Calculated properties

Fe2NiSn3 (Cmmm) by PBEsol => bulk elastic modulus 128 GPa
MnFe3Co3Pt (P4mm) by PET-OMat-S (machine-learned potential) (remark: not the ground state) => bulk elastic modulus 136 GPa
CsPCl6 (F-43m) by r²SCAN => bulk elastic modulus 6 GPa
Sc2SbTe (R-3m) by MACE-MPA-0 (machine-learned potential) => bulk elastic modulus 60 GPa
Cd2SeO (P-4m2) by r²SCAN => bulk elastic modulus 72 GPa
VCuGa2 (P4/mmm) by optB88-vdW => bulk elastic modulus 133 GPa
CsLi2I3 (P-4m2) by PBEsol => bulk elastic modulus 15 GPa
CaSnCl4 (C2/m) by r²SCAN+rVV10 => bulk elastic modulus 19 GPa
CoNi4Cu2 (C2/m) by PBEsol => bulk elastic modulus 212 GPa
WV3P4 (Pm) by PET-OMat-S (machine-learned potential) => bulk elastic modulus 180 GPa
Mn2Fe4PdNi5 (Pmm2) by PET-OMat-S (machine-learned potential) => bulk elastic modulus 148 GPa
InPtAu6 (I4/mmm) by MACE-MPA-0 (machine-learned potential) => bulk elastic modulus 133 GPa
LiNbRhTl (F-43m) by PBEsol => bulk elastic modulus 150 GPa
Ru4AgGa5 (P4/mmm) by PET-MAD-S 1.6 (machine-learned potential) => bulk elastic modulus 154 GPa
CaYIr2Ga (Imm2) by PBEsol => bulk elastic modulus 119 GPa
Ta6MoW4Ir (Imm2) by SevenNet-l3i5 (machine-learned potential) => bulk elastic modulus 256 GPa
Nb3Mo3GaGe (R3) by PET-OMAD-S (machine-learned potential) => bulk elastic modulus 188 GPa
Nb2Co3Si (P63/mmc) by PBEsol => bulk elastic modulus 252 GPa
Rh5Pt (Cmmm) by HSE06 => bulk elastic modulus 290 GPa
MnRu3Ga4 (P4/mmm), in the unit cell of MnFe3Ga4 by PET-OMat-S (machine-learned potential) => bulk elastic modulus 277 GPa
Lu3PtAu2 (P4/mmm) by MACE-MPA-0 (machine-learned potential) => bulk elastic modulus 98 GPa
Ti5Mo4Ni (P4/mmm) by PET-OMat-S (machine-learned potential) => bulk elastic modulus 162 GPa
PdIr2Si2 (P-3m1) by PET-OMat-S (machine-learned potential) => bulk elastic modulus 204 GPa
Sc5RuAg4 (P4/mmm) by PET-OMat-S (machine-learned potential) => bulk elastic modulus 88 GPa